Simulation summary

| crystal | case | theory | remark | migration barrier of the pair of substitutional F and a vacancy on Ru sites (along [2-1-10]) [eV] | migration barrier of the pair of substitutional F and a vacancy on Ru sites (along [01-10]) [eV] | migration barrier of the interstitial F (along [2-1-10]) [eV] | migration barrier of the interstitial F (along [01-10]) [eV] |
|---|---|---|---|---|---|---|---|
| F diffusion along the coincidence-site-lattice interface between Ru(0001) and Ti-terminated TiN(111) | coincidence-site match of 16:13 surface cells, θ = 13.9°, TiN strain 0.3%, 0.3% | RPBE | the same calculation in r2SCAN missed its lab check; an idealized interface | 2.84 | 2.84 | 1.81 | 1.81 |